We ran transition-state theory on HSE06-D3(BJ)//r2SCAN+rVV10 on bis(ethylcyclopentadienyl)ruthenium adsorbed on a full inhibitor layer of (dimethylamino)dimethyl(3,3,3-trifluoropropyl)silane (bound by SiMe2(C2H4CF3)(NMe2) + H* → SiC5H10F3* + C2H7N; 0.7 per nm²) on SiOCH, modeled as methylated amorphous SiO2 with 2.8 Si-CH3 and 1.4 OH per nm² (1.45 nm² of surface per supercell) (remark: not checked against measurements; one patch of a glass that a learned potential made; the slab may have a lower form; with estimated vibrations) and found that its activation energy of non-dissociative desorption at 250 °C (Arrhenius) is 0.68 eV, its log10 of the molecular desorption rate constant in s⁻¹ at 150 °C is 10.1, its log10 of the molecular desorption rate constant in s⁻¹ at 250 °C is 11.7 and its log10 of the molecular desorption rate constant in s⁻¹ at 350 °C is 12.7.